DFT results

r²SCAN+rVV10 gives wurtzite Al0.75Sc0.25N with Mg on 12.5% of the cation sites and compensating vacancies on 4.17% of the N sites (stress-free, one quasi-random Al30Sc12Mg6N46 cell, uniform polarization reversal through the layered hexagonal structure) (remark: this method missed its lab check; real films switch at far lower fields) an intrinsic coercive field from the path's steepest slope (forward) of 12.8 MV/cm and an intrinsic coercive field from the path's steepest slope (backward) of 5.1 MV/cm.
RPBE//rev-vdW-DF2 predicts that the reaction CH$_2$NCHC(CH$_2$)O* + O* → CH$_2$C(O)CHNCH* + OH* on the Cu(111) surface (remark: not checked against measurements) has a reaction energy (each species adsorbed separately) of 0.16 eV.
HSE06 hybrid DFT gives P replacing O (P$_\text{O}$) in MgO (space group Fm$\bar{3}$m, no. 225) (net magnetization 1 μB (q = 0), 0 μB (q = -1)) (remark: such values missed their lab check) an emission width at 0 K (electron capture at charge 0) of 0.65 eV.
HSE06-D3(BJ)//r²SCAN+rVV10 with a ωB97M-V cluster correction predicts that the etch step (*O)3TiF + H2O(g) → (*O)2TiF(OH)···*OH (H2O adding across the Ti-O back bond; Ti in place of the reacting Si atom) on hydroxylated α-cristobalite SiO$_2$(101) (4.9 OH/nm², single silanols) (cell area 1.63 nm²) (remark: r2SCAN+rVV10 missed its lab check on barriers) has an activation barrier (from the adsorbed state) of 0.79 eV, a transition-state energy (relative to the separated reactants) of 0.15 eV and a reverse barrier of 0.28 eV.
DFT-LDA predicts that polar orthorhombic (space group No. 29) Hf$_{0.5}$Zr$_{0.5}$O$_2$ co-substituted with La (6.25% of cation sites) and Ti (3.12% of cation sites) plus compensating O-site vacancies (1.56% of O sites) (σ = 0, Zr$_{15}$Hf$_{14}$La$_2$TiO$_{63}$ SQS (one configuration), homogeneous P reversal through Pbcm, O anions traversing the metal planes) (remark: not checked against measurements) has a switching barrier of 129.7 meV per formula unit, an energy of the reversed state relative to the start, with the dopants left in place of 5.2 meV per formula unit and a spontaneous polarization (half the charge switched along c) of 66.6 μC/cm².
harmonic transition-state theory on RPBE//rev-vdW-DF2 predicts that the reaction MoHCp(CO)3* → MoCp(CO)3* + H* on Mo(110) (remark: it probably has a faster way to split) has a log10 of the forward rate constant in s⁻¹ (200 °C) of 13.0, a log10 of the forward rate constant in s⁻¹ (300 °C) of 13.1, a log10 of the forward rate constant in s⁻¹ (400 °C) of 13.1, a log10 of the backward rate constant in s⁻¹ (300 °C, per site at unit coverages) of 3.3 and a log10 of the reaction probability per collision from the gas (300 °C) of 0.0.
GGA-PBEsol gives the band of the umbrella of SiH3 bonded to Si (one mode per cell) at the reacting site after the step SiH3Cl(g) → SiH3* + Cl* (at two bonded surface atoms (bare Si and bare Si)) on otherwise H-passivated (110) surface of Si (1.3 nm² surface cell) (remark: not checked against measurements; the product may have lower forms; rough, from few k-points) an infrared intensity (per cell, summed over both in-plane directions) of 160 km/mol.
optB88-vdW//rev-vdW-DF2 predicts that Ru(CH$_3$)Cl(CO)$_3$* on Ru(0001) (remark: the same calculation in rev-vdW-DF2 missed its lab check) has a formation energy (against Ru(s), CH4(g), H2O(g), HCl(g) and H2(g)) of 2.58 eV.
r²SCAN+rVV10//rev-vdW-DF2 predicts that adsorbed TiCl on N/Ti-terminated TiN(100) (remark: the same calculation in rev-vdW-DF2 missed its lab check) has a formation energy (against Ti(s), HCl(g) and H2(g)) of -0.87 eV.
CCSD(T)//PBE0-D3(BJ) gives the gas-phase reaction SiH3(OtBu) → SiH2(OtBu) + H a bond dissociation enthalpy at 298 K of 386.9 kJ/mol.
r²SCAN on HSE06 geometries gives H at an interstitial site complexed with antisite N on the O sublattice (H$_\text{i}$–N$_\text{O}$) in Si$_2$N$_2$O (space group Cmc2$_1$, no. 36) (charge +1, spin 1/2, about Cs symmetry, nucleus: Si with 1 O at 1.62 Å and 3 N at 1.71 to 1.74 Å, 3.64 Å from the atom with the most spin, mean of 2 alike) (remark: the isotropic part lacks core polarization) an isotropic ²⁹Si hyperfine coupling a of 6.41 MHz and an axial ²⁹Si hyperfine coupling b (A∥ = a + 2b) of -0.12 MHz.
RPBE//rev-vdW-DF2 predicts that the CH$_2$N(a) → CH$_2$(a) + N(a) step on an ε-TaN(10$\bar{1}$1) slab terminated by N has an activation barrier from the adsorbed reactant of 1.46 eV.
r²SCAN-D4//ωB97X-D3(BJ) predicts that gaseous 2-C4F8 (name: (E)-octafluoro-2-butene) (remark: this method's mean absolute error is over its lab check's limit; the ion is twisted about the double bond) has an adiabatic electron affinity of 1.02 eV.
r²SCAN-D4//ωB97X-D3(BJ) predicts that the gas-phase dissociative ionization e⁻ + Sn(OH)(OiPr) → Sn(OiPr) + OH⁺ + 2 e⁻ (remark: not checked against measurements) has a thermochemical threshold energy at 0 K of 17.03 eV.
rev-vdW-DF2//r²SCAN+rVV10 gives the reaction Zn* + 2 Cl* + 2 Hacac(g) → Zn vacancy + Zn(acac)2(g) + 2 HCl(g) at a top Zn atom (originally bonded to 4 Cl) on (100) facet of δ-ZnCl$_2$ (1.82 nm² supercell) (remark: r2SCAN+rVV10 missed its lab check on which materials etch) an overall reaction energy per atom removed of 2.64 eV.
PBEsol on r²SCAN geometries predicts that Ag at an interstitial site (Ag$_\text{i}$) in NiSi (space group Pnma, no. 62) (remark: not checked against measurements; it pushes an atom of Ni off its site) has a solution energy (against bulk Ag) of 2.67 eV.